First-principles data

We ran RPBE//rev-vdW-DF2 on Ti(CH3NCH2)(N(CH3)2) on the Si/Ti termination of Ti5Si3(0001) (remark: the same calculation in rev-vdW-DF2 missed its lab check; the program warned about an electronic state) and found that its formation energy (against Ti(s), CH4(g), NH3(g) and H2(g)) is 2.56 eV. When N on P's site next to S on P's site in zinc-blende GaP in F-43m (charge +1) is calculated with DFT (r2SCAN), the Bader charge of Ga (one atom 4.2 Å from the defect's centre) is 0.86 e and the Bader charge of P (mean over 3 atoms 5.0 Å from the defect's centre) is -0.80 e. We ran optB88-vdW//rev-vdW-DF2 on EtCpH adsorbed on Si-terminated NiSi2(111) precovered with 13.0 Si per nm² (1.15 nm² cell, EtCpH: 1-ethylcyclopentadiene) (remark: the same calculation in rev-vdW-DF2 missed its lab check on clean surfaces; the surface itself rearranges) and found that its adsorption energy (negative if bound) is -1.98 eV and its change in adsorption energy from the clean surface (positive if weaker) is -0.47 eV. When the reaction Si-O + NH3 → Si-NH2 + H-O of one molecule with one Si-O bond in amorphous SiO2 (low density) (attack on Si bonded to 4 O, cleaving one typical 1.63 Å bond to O that bridges 2 Si at 136°) is calculated with r²SCAN+rVV10 (remark: this method missed its lab check on reaction energies; the glass is a bond-switching model), the reaction energy (from the free gas and the empty glass, negative if favourable) is 0.86 eV. When the ligand transfer F* + Ga(NMe2)3 → NMe2* + GaF(NMe2)2, which hands NMe2 to a top Al atom (originally bonded to 3 O and 3 F) on fluorine-passivated α-Al2O3(0001) with 15.3 fluorine atoms per nm² (A = 1.37 nm² per surface cell) is calculated with r²SCAN+rVV10 (remark: not checked against measurements; a surface atom is also pulled from its site; the product has a lower form), the reaction energy (from the separated reactants to the separated products) is 2.82 eV. When Re diffusion along the Σ5 (210)[001] symmetric tilt grain boundary in bcc Mo is calculated with RPBE (remark: the same calculation in r2SCAN missed its lab check), the energy of the substitutional Re above the most stable state of Re there is 0.00 eV and the energy of the Re interstitial or interstitialcy above the most stable state of Re there is 1.70 eV. When an Ir atom (bonded to 9 C) of intact adsorbed (1,5-cyclooctadiene)(ethylcyclopentadienyl)iridium on O-covered Ir(111) (0.25 ML, fcc sites, 2×2) (surface coverage 0.98 nm⁻²) is calculated with r²SCAN on r²SCAN+rVV10 geometries, the Bader charge of Ir (ground state) is 0.55 e, the Bader charge of Ir (with the core hole, counting its charge) is 0.42 e and the adsorbate's gain of Bader electrons with the core hole (which overstates the charge transfer) is 0.57. We ran RPBE ΔSCF on r²SCAN+rVV10 geometries on a surface Al atom (bonded to 8 Al, and to O of the adsorbate; level with the adsorbate-free surface's top heavy atom) beside reacted W(CO)6 (split into C6O5W (on Al) and O (on Al)) on pristine Al(111) (surface coverage 0.91 nm⁻²) (remark: its lab check passed, but had no case like this; other products may be lower) and found that its core-level Al 2p3/2 binding energy (from the Fermi level, calibrated to one measured line) is 73.09 eV and its core-level Al 2p3/2 binding-energy shift (relative to the substrate's own line) is 0.45 eV.